Computed values

B2GP-PLYP-D3(BJ)//ωB97X-D3(BJ) run on reaction Fe(CO)₃(OH₂)(g) → Fe(CO)₂(OH₂)(g) + CO(g) (remark: not checked against measurements; spin-contaminated) finished: dissociation energy at 0 K = 1.85 eV
CCSD(T)//ωB97X-D3(BJ) run on gas-phase SeO₂F fragmenting into SeOF and atomic oxygen (remark: not checked against measurements) finished: dissociation energy at 0 K = 2.50 eV
PBE0-D3(BJ)//ωB97X-D3(BJ) run on the gas-phase dissociation InCl(OH)2 → InCl(OH) + OH (remark: not checked against measurements) finished: dissociation energy at 0 K = 3.34 eV
r2SCAN-D4//ωB97X-D3(BJ) run on gas-phase dissociation Mg(NMe2)(OH) → Mg(OH) + NMe2 (remark: not checked against measurements) finished: dissociation energy at 0 K = 2.54 eV
r2SCAN-D4//ωB97X-D3(BJ) run on gas-phase dissociation N2 → N + N, parent molecule: nitrogen (remark: not checked against measurements) finished: dissociation energy at 0 K = 9.37 eV
PBE0-D3(BJ)//ωB97X-D3(BJ) run on gas-phase dissociation BMe2(StBu) → BMe(StBu) + CH3 (remark: not checked against measurements) finished: dissociation energy at 0 K = 4.04 eV
B2GP-PLYP-D3(BJ)//ωB97X-D3(BJ) run on gas-phase dissociation HfCpBr2 → HfCpBr + Br (remark: not checked against measurements; a ground state's spin is unsure) finished: dissociation energy at 0 K = 4.68 eV
r2SCAN-D4//ωB97X-D3(BJ) run on gas-phase diatomic SiS dissociating to Si + S (remark: not checked against measurements) finished: dissociation energy at 0 K = 6.24 eV
ωB97M-V//ωB97X-D3(BJ) run on reaction HfCl(NH₂)(g) → HfCl(g) + NH₂(g) (remark: not checked against measurements; the spin-orbit correction may lower a closed shell slightly too much) finished: dissociation energy at 0 K = 4.54 eV
ωB97M-V//ωB97X-D3(BJ) run on the gas-phase dissociation InH(OtBu) → InH + OtBu (remark: not checked against measurements) finished: dissociation energy at 0 K = 1.90 eV
r2SCAN-D4//ωB97X-D3(BJ) run on gas-phase dissociation GeMe3(OAc) → GeMe2(OAc) + CH3 (remark: not checked against measurements) finished: dissociation energy at 0 K = 3.20 eV
B2GP-PLYP-D3(BJ)//ωB97X-D3(BJ) run on the gas-phase dissociation InCl(NMe2) → In(NMe2) + Cl (remark: not checked against measurements) finished: dissociation energy at 0 K = 2.36 eV
B2GP-PLYP-D3(BJ)//ωB97X-D3(BJ) run on the gas-phase dissociation MoOCl(NH2) → MoO(NH2) + Cl (remark: not checked against measurements; a ground state's spin is unsure) finished: dissociation energy at 0 K = 4.46 eV
r2SCAN-D4//ωB97X-D3(BJ) run on gas-phase dissociation GaBr3(SMe2) → GaBr3 + Me2S (remark: not checked against measurements) finished: dissociation energy at 0 K = 1.15 eV
CCSD(T)//ωB97X-D3(BJ) run on gas-phase dissociation GaH2(OEt) → GaH2 + OEt (remark: not checked against measurements; a structure keeps a stray imaginary mode) finished: dissociation energy at 0 K = 4.14 eV
r2SCAN-D4//ωB97X-D3(BJ) run on gas-phase TiF₃Cl fragmenting into TiF₃ and atomic chlorine (remark: not checked against measurements) finished: dissociation energy at 0 K = 4.38 eV
B2GP-PLYP-D3(BJ)//ωB97X-D3(BJ) run on gas-phase InH₃ fragmenting into InH₂ and atomic hydrogen (remark: not checked against measurements) finished: dissociation energy at 0 K = 2.95 eV
r2SCAN-D4//ωB97X-D3(BJ) run on reaction SiF₃(OH)(g) → SiF₃(g) + OH(g) (remark: not checked against measurements) finished: dissociation energy at 0 K = 5.70 eV
CCSD(T)//ωB97X-D3(BJ) run on gas-phase dissociation As2 → As + As, parent molecule: diarsenic (remark: not checked against measurements) finished: dissociation energy at 0 K = 3.66 eV
ωB97M-V//ωB97X-D3(BJ) run on gas-phase SnI₄ fragmenting into SnI₃ and atomic iodine (remark: not checked against measurements) finished: dissociation energy at 0 K = 2.20 eV
r2SCAN-D4//ωB97X-D3(BJ) run on the gas-phase dissociation V(O)Me2 → V(O)Me + CH3 (remark: not checked against measurements) finished: dissociation energy at 0 K = 2.57 eV
r2SCAN-D4//ωB97X-D3(BJ) run on gas-phase dissociation SnCl4(NHMe2) → SnCl4 + HNMe2 (remark: not checked against measurements) finished: dissociation energy at 0 K = 0.87 eV
B2GP-PLYP-D3(BJ)//ωB97X-D3(BJ) run on gas-phase GeHBr₃ fragmenting into GeBr₃ and atomic hydrogen (remark: not checked against measurements) finished: dissociation energy at 0 K = 3.08 eV
ωB97M-V//ωB97X-D3(BJ) run on gas-phase dissociation SMe → H2CS + H, parent molecule: methanethiyl radical (remark: not checked against measurements) finished: dissociation energy at 0 K = 2.23 eV